## AuCuAl4 [Cccm], +2.4% [100] uniaxial strain
r²SCAN results
density of electronic states g(E) within roughly 0.4 eV on either side of the Fermi level: 0.339 states/eV per atom

## Na9Sn4 [Cmcm], (001) plane strained biaxially by +3%
r²SCAN results
density of electronic states g(E) within roughly 0.4 eV on either side of the Fermi level: 0.293 states/eV per atom
strain-induced change in total energy: 8.617 meV per atom
⟨σ_∥⟩ (tension positive): 1.539 GPa

## Ti3Mo3C2N4 [P-3m1]
r²SCAN results
density of electronic states g(E) within roughly 0.4 eV on either side of the Fermi level: 0.430 states/eV per atom

## Y2Bi2PCl [P3m1]
r2SCAN+rVV10 results
density of electronic states g(E) within roughly 0.4 eV on either side of the Fermi level: 0.627 states/eV per atom

## ordered MoSi0.5Ge1.5 [Pm], under an applied pressure of 10 GPa
PBEsol results
density of electronic states g(E) within roughly 0.4 eV on either side of the Fermi level: 0.124 states/eV per atom

## ZrTaNb4N6 [P3m1]
PBEsol results
density of electronic states g(E) within roughly 0.4 eV on either side of the Fermi level: 0.449 states/eV per atom

## NbSn2 [Fddd], -2.4% [001] uniaxial strain
r²SCAN results
density of electronic states g(E) within roughly 0.4 eV on either side of the Fermi level: 0.474 states/eV per atom

## Pt3NiSi4 [Pmc21], +1.5% biaxial strain in the (001) plane
r2SCAN+rVV10 results
density of electronic states g(E) within roughly 0.4 eV on either side of the Fermi level: 0.279 states/eV per atom

## Ta3CN2 [Amm2]
PBE results
density of electronic states g(E) within roughly 0.4 eV on either side of the Fermi level: 0.226 states/eV per atom

## TaNb5N6 [P-6m2], +2.4% biaxial strain in the (0001) plane, other dimensions held
PW91 results
density of electronic states g(E) within roughly 0.4 eV on either side of the Fermi level: 0.241 states/eV per atom

## RuCo2NiSi8 [R3m], (0001) plane strained biaxially by +0.75%
PBE results
density of electronic states g(E) within roughly 0.4 eV on either side of the Fermi level: 0.336 states/eV per atom
⟨σ_∥⟩ (tension positive): 2.138 GPa

## WTi2VS8 [Cmm2], (001) in-plane biaxial strain of +3.6%, no out-of-plane cell relaxation
LDA results
density of electronic states g(E) within roughly 0.4 eV on either side of the Fermi level: 0.643 states/eV per atom
strain-induced change in total energy: 35.66 meV per atom
⟨σ_∥⟩ (tension positive): 7.978 GPa

## NbWSe4 [P-3m1]
GFN1-xTB (tight binding) results
density of electronic states g(E) within roughly 0.4 eV on either side of the Fermi level: 0.547 states/eV per atom

## Sb2S [Cmce], under an applied pressure of 2 GPa
LAK results
density of electronic states g(E) within roughly 0.4 eV on either side of the Fermi level: 0.431 states/eV per atom

## Mn2NiPd [Pmmm], keeping the Mn2PtPd lattice
optB86b-vdW results
density of electronic states g(E) within roughly 0.4 eV on either side of the Fermi level: 0.661 states/eV per atom
maximum local spin moment: 3.675 μ_B

## HfNb3O8 [Immm], (010) plane strained biaxially by +3.6%
PBE results
density of electronic states g(E) within roughly 0.4 eV on either side of the Fermi level: 0.580 states/eV per atom
strain-induced change in total energy: 45.95 meV per atom
⟨σ_∥⟩ (tension positive): 15.87 GPa

## Al4ZrC4 [P-3m1]
r2SCAN+D3(BJ) results
density of electronic states g(E) within roughly 0.4 eV on either side of the Fermi level: 0.104 states/eV per atom

## Ru3IrO8 [C2/m]
revTPSS results
density of electronic states g(E) within roughly 0.4 eV on either side of the Fermi level: 0.506 states/eV per atom

## AuCu5Sn6 [C2/m], +1.5% [100] uniaxial strain
PBEsol results
density of electronic states g(E) within roughly 0.4 eV on either side of the Fermi level: 0.343 states/eV per atom
strain-induced change in total energy: 1.090 meV per atom
σ (uniaxial, tension positive): 1.140 GPa

## TiIrO4 [Pmmm], +2% uniaxial strain along [010]
rSCAN results
density of electronic states g(E) within roughly 0.4 eV on either side of the Fermi level: 0.270 states/eV per atom

## Ti4Ni4GeSi3 [Pm], +4.5% shear strain between [010] and [001]
LDA results
density of electronic states g(E) within roughly 0.4 eV on either side of the Fermi level: 0.504 states/eV per atom
strain-induced change in total energy: 9.402 meV per atom
shearing stress (τ): 5.329 GPa

## Hf4S2Se3Te3 [P3m1]
r2SCAN+rVV10 results
remark: doubtful
density of electronic states g(E) within roughly 0.4 eV on either side of the Fermi level: 0.138 states/eV per atom

## WMo3Te8 [Pm]
PBE+rVV10L results
density of electronic states g(E) within roughly 0.4 eV on either side of the Fermi level: 0.341 states/eV per atom

## Mn3Co6Ga2Sn [P-3m1], on the lattice of Mn3Co6Ga2Ge
PBE results
density of electronic states g(E) within roughly 0.4 eV on either side of the Fermi level: 0.475 states/eV per atom
maximum local spin moment: 3.052 μ_B

## Ba2Fe4S3Se3 [Amm2], +1.5% shear strain between [010] and [001]
optB88-vdW results
remark: doubtful
density of electronic states g(E) within roughly 0.4 eV on either side of the Fermi level: 0.662 states/eV per atom

## Hf3V2Se10 [P-3m1]
PBE+D3(BJ) results
density of electronic states g(E) within roughly 0.4 eV on either side of the Fermi level: 0.405 states/eV per atom
spin polarization around the Fermi energy: 59.76 %
maximum local spin moment: 1.269 μ_B

## CrGa4 [C2/m], (001) plane strained biaxially by +2%
LDA results
density of electronic states g(E) within roughly 0.4 eV on either side of the Fermi level: 0.563 states/eV per atom
maximum local spin moment: 2.453 μ_B

## CuAu-I-type MnPd
PBEsol results
remark: doubtful: the run may have ended in a false, metastable or unconverged electronic or spin state
density of electronic states g(E) within roughly 0.4 eV on either side of the Fermi level: 0.484 states/eV per atom

## AuSb2GaTe5 [P-3m1], P-3m1 atomic arrangement with 33% mixed pairs
LDA results
density of electronic states g(E) within roughly 0.4 eV on either side of the Fermi level: 0.439 states/eV per atom

## NbPt3S6Se2 [P2/m]
LDA (VWN) results
remark: doubtful
density of electronic states g(E) within roughly 0.4 eV on either side of the Fermi level: 0.367 states/eV per atom

## Mg3FeB8 [Cmmm], +0.5% biaxial strain in the (001) plane
PBE results
density of electronic states g(E) within roughly 0.4 eV on either side of the Fermi level: 0.315 states/eV per atom
spin polarization around the Fermi energy: -4.47 %
maximum local spin moment: 1.625 μ_B
strain-induced change in total energy: 0.525 meV per atom
⟨σ_∥⟩ (tension positive): 1.790 GPa

## WHf3O8 [P2/m]
r²SCAN results
density of electronic states g(E) within roughly 0.4 eV on either side of the Fermi level: 0.421 states/eV per atom